[DFT-r2SCAN] SrPbCuO3 (Imm2), at 2.5 GPa: density of states within about 0.2 eV of the Fermi energy = 0.120 states/eV per atom
[DFT-r2SCAN] HgInO2 (P63/mmc): density of states within about 0.2 eV of the Fermi energy = 0.351 states/eV per atom